First-principles data

## Ti3Mo2, (0001) film, about 9 Å thick ({111} on the underlying cubic axes), with Nb for the outermost Ti
MS0 results
mean density of states in a window of roughly ±0.2 eV centred on EF: 1.199 states/eV per atom

## Ti2Nb2C3N (space group R-3m), (11-20) surface plane, 4.6 Å thick film
PBEsol results
mean density of states in a window of roughly ±0.2 eV centred on EF: 0.535 states/eV per atom

## L12 Fe3Ni, (111) surface plane, 6.0 Å thick film
optB86b-vdW results
mean density of states in a window of roughly ±0.2 eV centred on EF: 1.154 states/eV per atom
DOS spin polarization near EF: -60.21 %
max. atomic spin moment ms: 2.617 μ_B

## Sr2Sb2Te (space group I4/mmm), (101) surface plane, 16.6 Å thick film
PBEsol+D3(BJ) results
remark: doubtful
mean density of states in a window of roughly ±0.2 eV centred on EF: 0.132 states/eV per atom

## RuCoNi2 (space group R-3m), (10-10) surface plane, 5.1 Å thick film
HSE06 results
mean density of states in a window of roughly ±0.2 eV centred on EF: 0.320 states/eV per atom
DOS spin polarization near EF: -10.97 %
max. atomic spin moment ms: 2.324 μ_B

## Y3Cu2Zn4, (001)-oriented slab, ca. 8 Å thick, in the ordered crystal's own setting, outermost Y sites occupied by La
vdW-DF-cx results
mean density of states in a window of roughly ±0.2 eV centred on EF: 1.021 states/eV per atom

## InNiSb (space group F-43m), (110) surface plane, 6.6 Å thick film
r²SCAN results
mean density of states in a window of roughly ±0.2 eV centred on EF: 0.580 states/eV per atom

## YZn3 (space group Pnma), (001) surface plane, 5.0 Å thick film
LDA results
mean density of states in a window of roughly ±0.2 eV centred on EF: 0.953 states/eV per atom

## PtAu5Cu6 (space group Immm), (001) surface, 17.7 Å film
HSE03 results
mean density of states in a window of roughly ±0.2 eV centred on EF: 0.223 states/eV per atom

## InSn3Se4 (space group P4/mmm), (110) surface, 8.9 Å film
LDA results
mean density of states in a window of roughly ±0.2 eV centred on EF: 0.207 states/eV per atom

## LaIrRhAs2 (space group P4/nmm), (100) surface plane, 8.6 Å thick film
rev-vdW-DF2 results
mean density of states in a window of roughly ±0.2 eV centred on EF: 0.545 states/eV per atom

## Ni8In (space group I4/mmm)
PBEsol results
mean density of states in a window of roughly ±0.2 eV centred on EF: 1.578 states/eV per atom
DOS spin polarization near EF: -67.80 %
max. atomic spin moment ms: 0.492 μ_B